| formula | space group | case | theory | remark | result |
|---|---|---|---|---|---|
| hexagonal molybdenum monocarbide (MoC) | No. 187 | fluorine interstitial migration, on the way F takes a site of C and pushes that atom out, in the fastest direction, along [001], under 1 bar of F2, as if the solution stayed dilute and no compound formed | r2SCAN + harmonic transition-state theory | not checked against measurements | log10 permeability in atoms/(m·s) at 100 °C -45.5; log10 permeability in atoms/(m·s) at 400 °C -17.0; log10 permeability in atoms/(m·s) at 800 °C -3.8 |
| cubic trinickel silicide (Ni3Si) | No. 221 | sulfur interstitial migration, under 1 bar of S2, as if the solution stayed dilute and no compound formed | r2SCAN + harmonic transition-state theory | not checked against measurements; the small cell strains the interstitial, raising its energy; the small cell strains the saddle, raising its energy; one hop wasn't confirmed by a DFT saddle, so a barrier may be higher | log10 permeability in atoms/(m·s) at 100 °C -38.0; log10 permeability in atoms/(m·s) at 400 °C -13.2; log10 permeability in atoms/(m·s) at 800 °C -1.7 |
| hexagonal tantalum mononitride (TaN) | No. 189 | sulfur interstitial migration, at rest S takes a site of N and pushes that atom out, in the fastest direction, along [001], under 1 bar of S2, as if the solution stayed dilute and no compound formed | r2SCAN + harmonic transition-state theory | not checked against measurements; the small cell strains the interstitial, raising its energy; the small cell strains the saddle, raising its energy; one saddle of the network is mostly a move of host atoms, with an assumed prefactor; a lower path may have been missed | log10 permeability in atoms/(m·s) at 100 °C -99.0; log10 permeability in atoms/(m·s) at 400 °C -47.5; log10 permeability in atoms/(m·s) at 800 °C -23.5 |
| orthorhombic titanium monosilicide (TiSi) | No. 62 | phosphorus interstitial migration, in the fastest direction, along [010], under 1 bar each of PH3 and H2, as if the solution stayed dilute and no compound formed | PBEsol + harmonic transition-state theory on rescaled r2SCAN geometries and vibrations | not checked against measurements | log10 permeability in atoms/(m·s) at 100 °C -32.6; log10 permeability in atoms/(m·s) at 400 °C -8.1; log10 permeability in atoms/(m·s) at 800 °C 3.5 |
| Ta4N3 | I4/mmm | F migration by the interstitial mechanism, on the way F takes a site of N and pushes that atom out, in the fastest direction, nearly isotropic, under 1 bar each of HF and H2, as if the solution stayed dilute and no compound formed | RPBE + harmonic transition-state theory on rescaled r2SCAN geometries and vibrations | not checked against measurements | log10 permeability in atoms/(m·s) at 100 °C -57.0; log10 permeability in atoms/(m·s) at 400 °C -23.7; log10 permeability in atoms/(m·s) at 800 °C -8.1 |
| cubic scandium trialuminide (Al3Sc) | No. 221 | bromine interstitial migration, at rest Br takes a site of Al and pushes that atom out, under 1 bar of Br2, as if the solution stayed dilute and no compound formed | r2SCAN+rVV10 + harmonic transition-state theory on rescaled r2SCAN geometries and vibrations | not checked against measurements; the small cell strains the saddle, raising its energy | log10 permeability in atoms/(m·s) at 100 °C -58.7; log10 permeability in atoms/(m·s) at 400 °C -24.8; log10 permeability in atoms/(m·s) at 800 °C -9.0 |
| orthorhombic titanium disilicide (TiSi2) | No. 63 | chlorine interstitial migration, on the way Cl takes a site of Si and pushes that atom out, in the fastest direction, along [001], under 1 bar each of HCl and H2, as if the solution stayed dilute and no compound formed | r2SCAN+rVV10 + harmonic transition-state theory on rescaled r2SCAN geometries and vibrations | not checked against measurements; one hop wasn't confirmed by a DFT saddle, so a barrier may be higher; reaching this path from the most stable site may cost more | log10 permeability in atoms/(m·s) at 100 °C -87.8; log10 permeability in atoms/(m·s) at 400 °C -40.9; log10 permeability in atoms/(m·s) at 800 °C -19.1 |
| hexagonal hafnium diboride (HfB2) | No. 191 | nitrogen interstitial migration, in the fastest direction, within the (001) plane, under 1 bar each of NH3 and H2, as if the solution stayed dilute and no compound formed | r2SCAN+rVV10 + harmonic transition-state theory on rescaled r2SCAN geometries and vibrations | not checked against measurements; a lower path may have been missed | log10 permeability in atoms/(m·s) at 100 °C -51.1; log10 permeability in atoms/(m·s) at 400 °C -17.9; log10 permeability in atoms/(m·s) at 800 °C -2.4 |
| orthorhombic rhodium monosilicide (RhSi) | No. 62 | iodine interstitial migration, at rest I takes a site of Si and pushes that atom out, in the fastest direction, along [010], under 1 bar of I2, as if the solution stayed dilute and no compound formed | RPBE + harmonic transition-state theory on rescaled r2SCAN geometries and vibrations | not checked against measurements; the lowest interstitial has a host atom off its site, which may take a high barrier to reach; the small cell strains the interstitial, raising its energy; the small cell strains the saddle, raising its energy; one saddle of the network is mostly a move of host atoms, with an assumed prefactor; a lower path may have been missed | log10 permeability in atoms/(m·s) at 100 °C -98.8; log10 permeability in atoms/(m·s) at 400 °C -47.1; log10 permeability in atoms/(m·s) at 800 °C -23.0 |
| tetragonal ruthenium oxide (RuO2) | No. 136 | boron interstitial migration, in the fastest direction, along [001], under 1 bar each of B2H6 and H2, as if the solution stayed dilute and no compound formed | RPBE + harmonic transition-state theory on rescaled r2SCAN geometries and vibrations | not checked against measurements; run without spin, though r2SCAN would give the crystal moments; beyond the dilute limit, so only a formal value | log10 permeability in atoms/(m·s) at 100 °C 34.3; log10 permeability in atoms/(m·s) at 400 °C 31.3; log10 permeability in atoms/(m·s) at 800 °C 30.0 |
| tetragonal Ru2Al3 | No. 139 | phosphorus interstitial migration, in the fastest direction, within the (001) plane, under 1 bar each of PH3 and H2, as if the solution stayed dilute and no compound formed | r2SCAN+rVV10 + harmonic transition-state theory on rescaled r2SCAN geometries and vibrations | not checked against measurements | log10 permeability in atoms/(m·s) at 100 °C -26.9; log10 permeability in atoms/(m·s) at 400 °C -4.9; log10 permeability in atoms/(m·s) at 800 °C 5.5 |
| hexagonal pentatitanium trisilicide (Ti5Si3) | No. 193 | chlorine interstitial migration, in the fastest direction, along [001], under 1 bar each of HCl and H2, as if the solution stayed dilute and no compound formed | r2SCAN + harmonic transition-state theory | not checked against measurements; one saddle of the network is mostly a move of host atoms, with an assumed prefactor; beyond the dilute limit, so only a formal value | log10 permeability in atoms/(m·s) at 100 °C -13.6; log10 permeability in atoms/(m·s) at 400 °C -0.3 |